TiCu2Al (space group P63/mmc), (10-10) surface, 10.6 Å film
functional: PBEsol
DOS within ~0.2 eV of E_F: 0.625 states/eV per atom

(110) orthorhombic Au2La surface (space group No. 74), 3.9 Å thin film
functional: PBEsol
DOS within ~0.2 eV of E_F: 0.737 states/eV per atom

(110) tetragonal In4Ag surface (space group No. 87), 19.5 Å thin film
functional: optB88-vdW
remark: doubtful: the k-mesh, or the interpolation on it, may be too coarse
DOS within ~0.2 eV of E_F: 0.440 states/eV per atom

Fe4Ge, film with its surfaces parallel to the (110) planes, thickness ~9 Å, Co replacing the outermost Fe atoms
functional: r²SCAN
DOS within ~0.2 eV of E_F: 0.597 states/eV per atom
spin polarisation in the vicinity of the Fermi level: -46.53 %
maximum atom-resolved spin moment: 2.966 Bohr magnetons